DFT results

r²SCAN+U gives BaAgCoF6 in F-43m a high-frequency dielectric constant of 2.74, a lowest optical phonon frequency at Γ of -42 cm-1 and a frequency of the highest optical mode at the Γ point (LO–TO splitting included) of 627 cm-1. r²SCAN gives Ti(CN2)2 in Pbcn a high-frequency dielectric constant of 7.03. r²SCAN gives InHfTaN4 in Ima2 a high-frequency dielectric constant of 8.26, a lowest optical phonon frequency at Γ of 39 cm-1, a frequency of the highest optical mode at the Γ point (LO–TO splitting included) of 792 cm-1 and an average frequency ω_avg of the polar lattice vibrations of 186 cm-1. r²SCAN gives Li2PdS2 in Immm a high-frequency dielectric constant of 6.73. r²SCAN gives Ba2BiNbO6 in R-3 a high-frequency dielectric constant of 5.47, a lowest optical phonon frequency at Γ of 21 cm-1, a frequency of the highest optical mode at the Γ point (LO–TO splitting included) of 753 cm-1 and an average frequency ω_avg of the polar lattice vibrations of 48 cm-1. r²SCAN predicts that Cs2PbBi2Te5 in R3m has a high-frequency dielectric constant of 11.22. r²SCAN predicts that Bi2HgSe2Cl4 in Pnnm has a high-frequency dielectric constant of 6.17, a lowest optical phonon frequency at Γ of 21 cm-1, a frequency of the highest optical mode at the Γ point (LO–TO splitting included) of 259 cm-1 and an average frequency ω_avg of the polar lattice vibrations of 32 cm-1. r²SCAN predicts that LiScZnP2 in P3m1 has a high-frequency dielectric constant of 13.30, a lowest optical phonon frequency at Γ of 130 cm-1 and a frequency of the highest optical mode at the Γ point (LO–TO splitting included) of 461 cm-1.